According to HSE06, a neutral Si vacancy (V_Si) (next to 2 Ge, 2 Mo, 2 Si and 2 Ta) in Mo₃TaGe₄Si₄ [#6] (24-atom simulation cell, with respect to the elemental phases) (remark: doubtful: it includes the strain energy of another functional's geometry) has an E_f of 3.2 eV.
According to MACE-MPA-0 (machine-learned potential), a neutral Ni vacancy (V_Ni) (site 2 of 5) in Cu₇Ni₅ [#25] (in the nickel-rich limit, using a cell of 48 atoms) has an E_f of 1.2 eV.
According to PBEsol, a neutral Ca vacancy (V_Ca) in BiCa₂Na₃O₆ [#70] (24-atom simulation cell, with respect to the elemental phases) has an E_f of 9.4 eV.
At the LDA level, a neutral Te vacancy (V_Te) in YAsTe [#129] (48-atom simulation cell, with respect to the elemental phases) (remark: doubtful: it includes the strain energy of another functional's geometry) shows an E_f of 2.0 eV.
At the PBEsol level, neutral Co on the Pd site (Co_Pd) in NiPdCoFe [#99] (32-atom simulation cell, with respect to the elemental phases) shows an E_f of 0.0 eV.
According to PBEsol, a neutral Sb vacancy (V_Sb) in Al₂GaInSb₄ [#111] (32-atom simulation cell, with respect to the elemental phases) has an E_f of 0.6 eV.
According to PBEsol, a neutral native Hg interstitial (Hgᵢ) in Hg₃Cd₃SeTe₅ [#156] (36-atom simulation cell, with respect to the elemental phases) has an E_f of 0.8 eV.
At the PET-OMat-S (machine-learned potential) level, neutral Nb on the Ti site (Nb_Ti) in Co₁₂NbTaTi₂ [#123] (32-atom simulation cell, with respect to the elemental phases) shows an E_f of 0.5 eV.
According to PET-OMat-S (machine-learned potential), a neutral native As interstitial (Asᵢ) in La₈As₃PS₄ [#166] (32-atom simulation cell, with respect to the elemental phases) (remark: doubtful: a label or description may not fit the structure that was computed) has an E_f of 1.6 eV.
At the HSE06 level, a neutral Mn-on-Ge antisite (site 3 of 4) in ScMn6GaGe5 [P-6m2] (39-atom cell, from the pure elements) (remark: doubtful: it includes the strain energy of another functional's geometry) shows an E_f of 0.9 eV.
At the PBEsol level, a neutral Au vacancy (V_Au) (site 5 of 7) in Cu₃Au₁₃ [#38] (in the gold-rich limit, using a cell of 32 atoms) shows an E_f of 0.9 eV.
At the LDA level, a neutral O interstitial in NiV2O6 [C2/c] (36-atom cell, from the pure elements) (remark: doubtful: it includes the strain energy of another functional's geometry) shows an E_f of 0.6 eV.
At the r²SCAN+rVV10 level, a neutral Se vacancy (V_Se) (next to 3 Ca, 1 Mn and 2 Sn) in SnMnCa₂Se₄ [#10] (32-atom simulation cell, with respect to the elemental phases) (remark: doubtful: it includes the strain energy of another functional's geometry) shows an E_f of 3.6 eV.
According to rMS-RPBEl, a neutral Ti vacancy (V_Ti) (site 3 of 3) in Ti₃Ta₂Zr₃Si₈ [#6] (32-atom simulation cell, with respect to the elemental phases) (remark: doubtful: it includes the strain energy of another functional's geometry) has an E_f of 2.8 eV.
According to r²SCAN, a neutral Ti vacancy (V_Ti) (site 2 of 3) in Ti₅ZrC₆ [#164] (48-atom simulation cell, with respect to the elemental phases) (remark: doubtful: the cell's symmetry or starting geometry may have kept it from a lower structure) has an E_f of 9.7 eV.
At the PBEsol level, neutral Sb on the Pd site (Sb_Pd) in Cu₄PdSb [#216] (24-atom simulation cell, with respect to the elemental phases) shows an E_f of 0.5 eV.
At the HSE06 level, a neutral In vacancy (V_In) in Ga₃InAs₂Sb₂ [#5] (32-atom simulation cell, with respect to the elemental phases) (remark: doubtful: it includes the strain energy of another functional's geometry) shows an E_f of 3.3 eV.
At the SevenNet-0 (machine-learned potential) level, neutral Mo on the Co site (Mo_Co) (site 1 of 6) in Co₁₂Mo₂WNb [#44] (32-atom simulation cell, with respect to the elemental phases) shows an E_f of 0.6 eV.
At the rMS-RPBEl level, a neutral Ni-on-Cu antisite (site 2 of 4) in Pt2NiCu9 [Cmmm] (24-atom cell, from the pure elements) (remark: doubtful: it includes the strain energy of another functional's geometry) shows an E_f of 0.3 eV.
At the HSE06 level, a neutral Pt vacancy (site 1 of 5) in WRhPt14 [P4/mmm] (32-atom cell, from the pure elements) (remark: doubtful: it includes the strain energy of another functional's geometry) shows an E_f of 1.2 eV.
According to PBEsol, neutral Ag on the Mg site (Ag_Mg) (site 2 of 2) in Cd₃Ag₃Mg₂ [#187] (24-atom simulation cell, with respect to the elemental phases) has an E_f of 0.4 eV.
At the LAK level, a neutral Zn vacancy in HfZrZn4 [F-43m] (24-atom cell, from the pure elements) (remark: doubtful: it includes the strain energy of another functional's geometry) shows an E_f of 1.7 eV.
At the r²SCAN+D3(BJ) level, a neutral Te-on-Ti antisite in CsTiTe2 [C2/c] (32-atom cell, from the pure elements) (remark: doubtful: it includes the strain energy of another functional's geometry) shows an E_f of 2.7 eV.
At the r²SCAN level, a neutral Sn vacancy (V_Sn) in SnCdGeO₅ [#15] (32-atom simulation cell, with respect to the elemental phases) shows an E_f of 12.0 eV.